HSE06 on r2SCAN geometries run on Zr-doped GaN (P63mc, 6.25% of Ga sites substituted, 2.7×10²¹ cm⁻³), periodic array of neutral dopants, at the undoped r2SCAN lattice, no spin-orbit coupling (remark: not checked against measurements; dopant states pin the Fermi level, so the carrier count is an estimate) finished: Ē_d,maj − EV of the lowest Zr d level in the CB = 4.96 eV, low-energy edge of the first majority-spin zirconium d level in the conduction band, referenced to the valence band top = 4.63 eV, top of the lowest Zr d level in the majority-spin channel of the conduction band above the valence band maximum = 5.24 eV, electron filling of the lowest-lying majority-spin zirconium d level within the conduction band = 18 %, PDOS weight on Zr of the lowest majority-spin Zr-d conduction-band level = 60 %